First-principles data

With a mean-field microkinetic model on rev-vdW-DF2 (worse than guessing on published processes), we obtain for thermal ALD of IrSi on Si-terminated IrSi(011) (axes b < a < c) from Ir(acac)(CO)2, then Si2Cl6, then H2 (doses: 10 Pa for 2 s then 100 Pa for 10 s then 100 Pa for 10 s, with 5 s purges, acac: acetylacetonate) (remark: this model missed its lab check; growth from the precursor alone may be false; the precursor already loosens a ligand as it lands; the model has no sink for the precursor's carbon, so any that stays limits growth; saturation is unsure, as dense layers rebuild the surface; no growth of IrSi, with solid C favoured; that may be false, as this functional puts deposition too far uphill) a net Ir deposition per ALD cycle at 100 °C of 0.00 atoms/nm² and a net Si deposition per ALD cycle at 100 °C of 0.00 atoms/nm².

Calculations on thermal ALD of Ir on Ir(111) using Ir(EtCp)(COD) and (CH₃)₃CNH₂ (doses: 10 Pa for 2 s then 100 Pa for 10 s, with 5 s purges, cod: 1,5-cyclooctadiene) with a mean-field microkinetic model on r²SCAN+rVV10//rev-vdW-DF2 (worse than guessing on published processes) (remark: this model missed its lab check; the model has no sink for the precursor's carbon, so any that stays limits growth; no growth of Ir, with solid C favoured; that may be false, as this functional puts deposition too far uphill) yield a net Ir deposition per ALD cycle at 100 °C of 0.00 atoms/nm², a net Ir deposition per ALD cycle at 200 °C of 0.00 atoms/nm², a net Ir deposition per ALD cycle at 300 °C of 0.00 atoms/nm² and a net Ir deposition per ALD cycle at 400 °C of 0.00 atoms/nm².